With r²SCAN+rVV10//rev-vdW-DF2, we obtain for Al(CH3)3Cl on the Al-terminated (110) surface of D0₂₃ ZrAl3 (remark: the same calculation in rev-vdW-DF2 missed its lab check) an energy of formation from Al(s), CH4(g), HCl(g) and H2(g) of -0.33 eV.
Calculations on O_i near the a-HfO2/a-Al2O3 interface (on the amorphous Al2O3 side of interface 1 at 1.7 Å, 2 Al + 1 Hf neighbours in the +2 state and 3 Al in the -2 state, Fermi level at the valence-band maximum of amorphous HfO2, isolated O2 molecules as reservoir) with r²SCAN (remark: one site in one model; includes a wider rearrangement of the stack; its depth differs with its charge; not checked against measurements) yield a formation energy, charge state -2 of 3.23 eV.
With RPBE//rev-vdW-DF2, we obtain for CCOH adsorbed on the Al/Ru-terminated RuAl(110) surface (remark: the same calculation in rev-vdW-DF2 missed its lab check) a formation energy referenced to gas-phase CH4, H2O and H2 of 3.74 eV.
Calculations on HfCp2Cl adsorbed on Si-terminated HfSi(210) (axes b < c < a) with r²SCAN+rVV10//rev-vdW-DF2 (remark: the same calculation in rev-vdW-DF2 missed its lab check) yield an energy of formation from Hf(s), CH4(g), HCl(g) and H2(g) of 7.67 eV.
With r²SCAN, we obtain for the Ga_Si substitutional defect near the Si3N4/GaN interface, polar-face model (2.8 Å into the amorphous Si3N4 from interface 2, the N face, (000-1), of GaN against Si3N4, at a site bonded to 4 N, Fermi level at the VBM of GaN, against α-Ga and Si) (remark: one site in one model; not checked against measurements) a formation energy, charge state -1 of 3.62 eV.
Calculations on the SiHBr2 adsorbate on W(110) with optB88-vdW//rev-vdW-DF2 (remark: the same calculation in rev-vdW-DF2 missed its lab check; some starts fell apart, so it may be short-lived) yield a formation energy referenced to gas-phase HBr, SiH4 and H2 of -3.93 eV.
Calculations on H_i near the Al2O3/InP(001) interface with In termination (0.7 Å into the amorphous Al2O3 from interface 2, the lower cation-terminated (001) face of InP against Al2O3, bonded to 1 O at charge +1, bonded to 1 In at charge -1, Fermi level at the VBM of InP, against H2 molecules) with HISS (remark: one site in one model; includes a wider rearrangement of the stack; its depth differs with its charge; not checked against measurements) yield a formation energy, charge state +1 of -1.94 eV.
Calculations on interstitial K near the Si(001)/Si4O5N2 interface (0.3 Å into the Si from interface 2, bonded to 1 H + 2 N + 6 O at charge +1, bonded to 1 H + 2 N + 2 O + 2 Si at charge -1, Fermi level at the VBM of Si, against bcc K) with HISS (remark: one site in one model; its depth differs with its charge; a hybrid's energy for a metal is a doubtful reference; not checked against measurements) yield a formation energy, charge state +1 of -0.18 eV.
Calculations on an O vacancy near the interface of amorphous Al2O3 on bixbyite In2O3(001) (7.2 Å into the bixbyite In2O3 from interface 2, at a site bonded to 4 In, Fermi level at the VBM of bixbyite In2O3, against O2 molecules) with HISS (remark: one site in one model; not checked against measurements) yield a formation energy, charge state +2 of -2.38 eV, a formation energy, charge state +1 of 1.09 eV and a formation energy, charge state 0 of 4.56 eV.
Calculations on Ni(Me-amd) adsorbed on Al-terminated NiAl(100) (Me-amd: N,N'-dimethylacetamidinate) with r²SCAN+rVV10//rev-vdW-DF2 (remark: the same calculation in rev-vdW-DF2 missed its lab check) yield an energy of formation from Ni(s), CH4(g), NH3(g) and H2(g) of 2.20 eV.
With HISS, we obtain for a Ga vacancy near the interface of SiO2 on the polar faces of GaN (3.9 Å into the GaN from interface 2, the N face, (000-1), of GaN against SiO2, at a site bonded to 4 N, Fermi level at the VBM of GaN, against α-Ga) (remark: one site in one model; not converged with the cell's size; an unsure charge correction; a hybrid's energy for a metal is a doubtful reference; not checked against measurements) a formation energy, charge state -3 of 14.23 eV.
With HISS, we obtain for Si on Hf's site near the interface of monoclinic HfO2(001) on amorphous SiO2 (5.8 Å into the monoclinic HfO2 from interface 1, at a site bonded to 7 O, Fermi level at the VBM of monoclinic HfO2, against Si and hcp Hf) (remark: one site in one model; its depth differs with its charge; a hybrid's energy for a metal is a doubtful reference; not checked against measurements) a formation energy, charge state +1 of 3.49 eV.
With HISS, we obtain for interstitial molecular O2 in amorphous gallium zinc oxide (Ga:Zn = 1:2) (at a site beside a void where it rests at charge 0 as a triplet O2 molecule, O–Zn bonds of 2.46 Å and 2.36 Å, Fermi level at the conduction band minimum, against O2 gas) (remark: a learned potential made the glass; not checked against measurements, and a related check on crystals missed; without dispersion; one site in one model) a formation energy of the defect in the 0 charge state of 0.78 eV, a formation energy of the defect in the -1 charge state of -0.86 eV and a formation energy of the defect in the -2 charge state of -1.94 eV.
Calculations on V_Ga near the HfO2/(0001)-oriented GaN interface (4.2 Å into the GaN from interface 2, the N face, (000-1), of GaN against HfO2, at a site bonded to 4 N, Fermi level at the VBM of GaN, against α-Ga) with HISS (remark: one site in one model; a hybrid's energy for a metal is a doubtful reference; not checked against measurements) yield a formation energy, charge state 0 of 8.08 eV, a formation energy, charge state -1 of 9.68 eV, a formation energy, charge state -2 of 11.75 eV and a formation energy, charge state -3 of 14.25 eV.
With RPBE//rev-vdW-DF2, we obtain for atomic H adsorbed on Al-terminated Al3Ti(110) precovered with 10.0 Cl per nm² (1.4 nm² cell) (remark: the same calculation in rev-vdW-DF2 missed its lab check on clean surfaces; the surface itself rearranges; an adsorbed state may be short-lived; the layer has a lower arrangement that the search missed; may include a further rebuilding of the surface) a formation energy referenced to gas-phase H2 of -0.25 eV and an adsorption energy difference from the bare surface (positive if weaker) of -0.26 eV.
With optB88-vdW//rev-vdW-DF2, we obtain for CHC on a ScSi(010) surface terminated by both Sc and Si atoms (indexed with c < a < b) (remark: the same calculation in rev-vdW-DF2 missed its lab check) an E_f (vs. CH4(g), H2(g)) of 2.87 eV.
With HISS, we obtain for interstitial C near the interface of nitrided SiO2 on the polar faces of 4H-SiC (0.6 Å into the amorphous SiO2 from interface 2, the C face, (000-1), of 4H-SiC against nitrided SiO2, bonded to 1 N + 1 O + 1 Si at charge +2, bonded to 1 N + 1 O + 2 Si at charge -2, Fermi level at the VBM of 4H-SiC, against graphite) (remark: one site in one model; its depth differs with its charge; not checked against measurements) a formation energy, charge state +1 of 2.91 eV.
Calculations on CH3CH2CH on the Mo/Si-terminated (110) surface of tetragonal MoSi2 with RPBE//rev-vdW-DF2 (remark: the same calculation in rev-vdW-DF2 missed its lab check) yield an E_f (vs. CH4(g), H2(g)) of 2.76 eV.
With r²SCAN+rVV10//rev-vdW-DF2, we obtain for CH3CHOH(ads) on Ru(0001) with an initial acetylacetonate coverage of 2.5 per nm² (1.59 nm² cell, acac: acetylacetonate) (remark: the same calculation in rev-vdW-DF2 missed its lab check on clean surfaces) a formation energy referenced to gas-phase CH4, H2O and H2 of 1.52 eV.
With HSE, we obtain for a vacant O site near the interface of orthorhombic-phase Hf0.5Zr0.5O2(100) on amorphous Al2O3 (1.9 Å into the amorphous Al2O3 from interface 2, at a site bonded to 3 Al, Fermi level at the VBM of orthorhombic Hf0.5Zr0.5O2, against O2 molecules) (remark: one site in one model; not converged with the cell's size; not checked against measurements) a formation energy, charge state +1 of 3.43 eV and a formation energy, charge state 0 of 6.44 eV.
Calculations on the H adatom on Mo(110) at an initial EtCp coverage of 2.3 nm⁻² (surface cell area 1.75 nm²) with r²SCAN+rVV10//rev-vdW-DF2 (remark: the same calculation in rev-vdW-DF2 missed its lab check on clean surfaces) yield a formation energy referenced to gas-phase H2 of -0.87 eV.
With r²SCAN+rVV10//rev-vdW-DF2, we obtain for SiH3SiH2 adsorbed on Si-terminated CoSi2(111) precovered with 2.7 Me-amd per nm² (1.49 nm² cell, Me-amd: N,N'-dimethylacetamidinate) (remark: the same calculation in rev-vdW-DF2 missed its lab check on clean surfaces; the layer rearranges into a higher form than its reference, and a lower one may exist; the layer has a lower arrangement that the search missed) an E_f (vs. SiH4(g), H2(g)) of -0.50 eV.
Calculations on Ti(N(CH3)2)3Cp adsorbed on N/Ti-terminated TiN(100) with RPBE//rev-vdW-DF2 (remark: the same calculation in rev-vdW-DF2 missed its lab check) yield an E_form vs. Ti(N(CH3)2)3Cp(g) of 1.80 eV.
With r²SCAN, we obtain for interstitial Ga near the interface in model 2 of a-SiO2 on a-InGaZnO4 (2.3 Å into the amorphous SiO2 from interface 2, bonded to 5 O at charge +3, bonded to 1 O at charge +1, Fermi level at the VBM of amorphous InGaZnO4, against α-Ga) (remark: one site in one model; not converged with the cell's size; an unsure charge correction; its depth differs with its charge; not checked against measurements) a formation energy, charge state +3 of -5.53 eV.